1. tetragonal Pt5TlAs (P4/mmm), neutral As monovacancy (V_{As}), 28-site supercell: LAK density of states within about 0.4 eV of the Fermi level 0.550 states/eV per atom
2. GdS2 (P21/c), (001) surface, 15.5 Å film: HSE06 ionization energy 5.38 eV
3. monoclinic Ga2SSe2 (Cm), neutral Se monovacancy (V_{Se}) (3-fold site), 30-site supercell: GW (G0W0@r2SCAN) computed widest gap near the Fermi level 1.053 eV, computed gap between filled and empty levels 1.053 eV
4. MoSi2 (Pnma), Al substituting for Si (10-fold site), 1 in 16: optB86b-vdW (remark: doubtful: it includes the strain energy of another functional's geometry) substitution energy 0.44 eV
5. Sc5PtAu4 (P4/mmm), Ti substituting for Sc (site 2 of 3), 1 in 20: r2SCAN substitution energy 1.17 eV
6. tetragonal Sn2Si3 (I-4m2): optB88-vdW (remark: doubtful: it includes the strain energy of another functional's geometry) energy of formation 0.17 eV/atom
7. orthorhombic V4Ni2P3 (Amm2): PBEsol density of states within about 0.2 eV of the Fermi level 0.792 states/eV per atom, shear modulus (Hill average) 108.7 GPa, Young's modulus (Hill average) 282.3 GPa, Poisson's ratio (Hill average) 0.298, longitudinal speed of sound in a polycrystal 7.590 km/s, transverse speed of sound in a polycrystal 4.070 km/s
8. tetragonal PrMn2Ge2 (I4/mmm): r2SCAN (remark: doubtful) volume 19.8 Å³/atom
9. rhombohedral Ni2AuSn2Sb2 (R-3m), (0001) surface, t_film = 8.8 Å: PBEsol density of states within about 0.2 eV of the Fermi level 0.644 states/eV per atom
10. Zn6S5Se (C222), neutral O interstitial, 24-atom cell, from the pure elements: LDA (remark: doubtful: it includes the strain energy of another functional's geometry) defect formation energy -0.50 eV
11. Ta2Al (I41/amd), (001) surface, 19.4 Å film: HSE06 computed band gap 0.00 eV; vs expt.: bulk Ta2Al (P42/mnm): band gap = 0 eV (metallic, no gap)
12. ZrTiPdIn (P4mm), neutral In vacancy, 32-atom cell: r2SCAN mean outward shift of the defect site's first shell of neighbours -0.039 Å, largest shift of a host atom 0.145 Å
13. monoclinic MoVPt2Se8 (P2): PBEsol+SOC density of states within about 0.4 eV of the Fermi level 0.401 states/eV per atom, largest spin moment on one atom 0.904 μB, largest orbital moment on one atom, in size 0.010 μB
14. monoclinic LaCoC (P2_1/c): r2SCAN volume 15.6 Å³/atom
15. Rb2MgCdF6 (Fm-3m), neutral F interstitial, 30-atom cell: PBEsol net spin moment of the cell 1 μB, largest spin moment on one atom 0.432 μB
16. rhombohedral Rb3SbF6 (R3), S atom occupying a F lattice site (S_{F}) (site 1 of 2), site fraction 1/24: PBEsol net spin moment of the cell 1 μB, largest spin moment on one atom 0.251 μB
17. triclinic InGa3AlSb5 (P1): PBEsol lattice constant a 4.387 Å, lattice constant b 6.198 Å, lattice constant c 11.60 Å
18. tetragonal Fe3Al (triiron aluminide) (I4/mmm): GAM net moment 1.79 μB/atom; vs expt.: Fe3Al (Fm-3m): saturation moment per atom = 1.3 μB
19. cubic Sc7In (Fm-3m), Hf atom occupying a Sc lattice site (Hf_{Sc}) (next to 2 In and 10 Sc), site fraction 1/28: r2SCAN lattice constant a 9.169 Å, mean distance from the doped site to its 12 nearest neighbours 3.202 Å, change in volume per atom -0.507 %
20. tetragonal ZrPd5Ag2 (I4/mmm), (100) surface, t_film = 8.1 Å: PBEsol density of states within about 0.2 eV of the Fermi level 0.329 states/eV per atom
21. CsRb2OsO4 (I-4m2), Ir substituting for Os, 1 in 4: MACE-MPA-0 (machine-learned potential) substitution energy 0.84 eV
22. orthorhombic Li5CrCl8 (Cmmm): LDA largest spin moment on one atom 2.895 μB
23. orthorhombic Ta2NbC3 (Cmcm), (001) surface, t_film = 8.9 Å: r2SCAN surface energy 1.63 J/m2
24. triclinic V2AgO6 (P-1), (100) surface, t_film = 6.9 Å: HISS computed band gap 2.36 eV